Simulation summary

We ran LDA on r2SCAN geometries on 1/6[11-2](111) slip in AlSb (aluminium antimonide) in F-43m (in the glide set, with 2×10²⁰ free holes per cm³) (remark: not checked against measurements) and found that its unstable stacking energy, atoms relaxed only perpendicular to the fault plane is 1047 mJ/m² and its γ-surface energy at the full slip vector, atoms relaxed only perpendicular to the slip plane is 20.9 mJ/m².
When the reaction Ta((CH3)3CN)N* → Ta((CH3)3CN)* + N* on N-terminated ε-TaN(10-11) is calculated with optB88-vdW//rev-vdW-DF2 (remark: this method puts whole depositions too far uphill), the energy change of the surface reaction, each species adsorbed on its own is 0.80 eV.
When the Cl_P defect in zinc-blende gallium monophosphide (in its lowest form at each charge) is calculated with DD-r2SCAN (remark: not checked against measurements), the elastic dipole P at charge +2, Fermi level at the valence band maximum, with Pij = P δij (positive for expansion of the host) is 7.1 eV.
We ran LAK on r2SCAN geometries on a Zn atom (neighbours O at 1.89, 1.94, 2.00 and 2.05 Å; nearest metal Zn at 2.86 Å; 2.51 Å from the defect) at interstitial H (charge 0; as H on metal; nearest metals Zn at 1.7 Å, Zn at 1.8 Å, Zn at 2.5 Å, Zn at 2.8 Å and Zn at 2.8 Å) in a-In-Zn-O (cation ratio In:Zn = 1:3) (remark: a learned potential made the glass; the structure isn't a minimum in HSE06; this form is never the stable one in HSE06) and found that its s-orbital spin population in the atom's PAW sphere is -0.002 electrons, its p-orbital spin population in the atom's PAW sphere is -0.002 electrons and its d-projected spin population within the atomic PAW sphere is 0.009 electrons.
When the reaction Si-N + H2O → Si-OH + H-N of one molecule with one Si-N bond in amorphous SiCN:H dielectric whose H atomic fraction is 21% (represented by Si46N32C26H28) (at one 1.79 Å bond picked for a low transition state and for a low product, with the attacked Si bonded to 1 H and 3 N, and the leaving N to 3 Si at angles of 89° and 120° to the bond) is calculated with transition-state theory on r2SCAN+rVV10 (remark: not checked against measurements; the glass is a bond-switching model; this glass's gap and easiest reactions may be those of defects; the highest of 2 saddles; no tunnelling or back reaction), the common logarithm of the rate constant in s⁻¹ at T = 400 °C, given a molecule neighboring the bond is 3.8, the decadic logarithm of the rate in s⁻¹, normalised per bond, with the dissolved molecules in equilibrium with 1 bar of gas at 400 °C is 1.9, the common logarithm of the rate constant in s⁻¹ at T = 900 °C, given a molecule neighboring the bond is 7.0 and the decadic logarithm of the rate in s⁻¹, normalised per bond, with the dissolved molecules in equilibrium with 1 bar of gas at 900 °C is 3.3.
We ran r2SCAN-D4/SMD//B3LYP-D4 on the rupture of the Si–N linkage upon HF2⁻ attack on Si(NH2)(OH)2–NHSiH3 (a molecular model of silicon nitride) in aqueous media (3 further explicit waters, etchant at 1 mol/L, associative path) (remark: this method missed its lab check) and found that its ΔG(separated reactants → product complex) at 25 °C is -55.6 kJ/mol.
We ran transition-state theory on RPBE//r2SCAN+rVV10 on the ligand transfer F* + HCl → Cl* + HF, which hands Cl to a top In atom (originally bonded to 3 O and 3 F) on surface-fluorinated bixbyite In2O3(111) (F coverage: 3.4 atoms/nm²) (1.78 nm² cell) (remark: r2SCAN+rVV10 missed its lab check on barriers; a barrierless path may exist) and found that its log10 of the rate per vacant site in s⁻¹ for barrier crossing from the gas phase, 1 Torr and 150 °C is -5.9, its log10 of the rate per vacant site in s⁻¹ for barrier crossing from the gas phase, 1 Torr and 250 °C is -4.3 and its log10 of the rate per vacant site in s⁻¹ for barrier crossing from the gas phase, 1 Torr and 350 °C is -3.2.
When the reaction Si-F + HCl → Si-Cl + HF of one molecule with one Si-F bond in fluorosilicate glass (SiOF) with 7 atomic percent fluorine (model composition Si36F8O68) (at one 1.58 Å bond picked for a low transition state, with the attacked Si bonded to F at 1.58, O at 1.60, O at 1.61 and O at 1.61 Å, and the leaving F to 1 Si) is calculated with r2SCAN on r2SCAN+rVV10 geometries (remark: barely checked against measurements; the glass is a bond-switching model; probably about 0.2 eV too low, to judge by coupled cluster on molecules), the transition-state energy relative to the gas-phase molecule and pristine glass is 1.67 eV and the Ea (from the molecule's lowest state next to the bond) is 1.65 eV.
We ran r²SCAN on near-interfacial V_O in model 2 of an amorphous SiO2/InGaZnO4 bilayer, both layers amorphous (2.3 Å into the amorphous InGaZnO4 from interface 1, at a site bonded to 1 Ga + 1 In + 1 Zn, Fermi level at the VBM of amorphous InGaZnO4, against O2 molecules) (remark: one site in one model; includes a wider rearrangement of the stack; not checked against measurements) and found that its formation energy (q = 0) is 4.24 eV.
When Nb (single atom) / free-standing 1L h-BN with tetravacancy (1 B + 3 adjacent atoms missing) is calculated with HSE06+rVV10 on r2SCAN+rVV10 geometries (remark: the same calculation in r2SCAN+rVV10 missed its lab check), the E_bind at the most favourable binding site, free-atom reference, positive when bound is 3.24 eV and the energy of the most strongly bound site measured from the adatom state on the pristine sheet is -2.31 eV.
When the surface reaction CNH2_ads → CNH_ads + H_ads on single-crystal Ru(10-15) is calculated with harmonic transition-state theory on RPBE//rev-vdW-DF2, the log10 k_fwd (s⁻¹) at 200 °C is 5.2, the log10 k_fwd (s⁻¹) at 300 °C is 6.6, the log10 k_fwd (s⁻¹) at 400 °C is 7.6 and the log10 kb (s⁻¹ per site, unit coverages) at 300 °C is -0.5.
When the O_Se defect in cristobalite-like germanium(IV) selenide in I-42d is calculated with DD-RSH-CAM (remark: a further charge may be stable), the maximum stable charge state, q_max is 0.00 e.
When the F_O defect in α-quartz silicon(IV) oxide in P3221 (charge +1, atom: Si with 3 O at 1.57 to 1.58 Å and 1 F at 1.77 Å, 1.8 Å from the defect) is calculated with PBEsol ΔSCF on r2SCAN geometries (remark: such values missed their lab check; the frozen core may make Si's shifts 10 to 20% too large), the ΔEB(Si 2p) relative to the perfect crystal is 2.12 eV.
When interstitial O near the interface of SiO2 on Si3N4 (0.5 Å into the amorphous Si3N4 from interface 1, bonded to 2 Si at charge +1, bonded to 2 Si at charge -2, Fermi level at the VBM of amorphous Si3N4, against O2 molecules) is calculated with r²SCAN (remark: one site in one model; the defect moves or rebonds away from this site; its depth differs with its charge; not checked against measurements), the formation energy (q = -1) is -0.22 eV.
We ran r²SCAN on the Mo_Ti defect in TiB2 (titanium diboride) in P6/mmm (rich limits set by the pure elements or spontaneous vacancies, ignoring other compounds) (remark: not checked against measurements; may not be converged with the cell's size) and found that its heat of solution of bulk molybdenum at the Ti-rich limit is 2.02 eV and its heat of solution of bulk molybdenum at the B-rich limit is -1.34 eV.
When w-AlN:Sc with Sc at 50% of cation sites, located in every other (0001) cation plane (stress-free, Al24Sc24N48 cell, lowest unconstrained path found for polarization reversal in 48 formula units) is calculated with HSE06 on r2SCAN+rVV10 geometries (remark: not checked against measurements), the polarisation switching barrier is 60.8 meV per formula unit.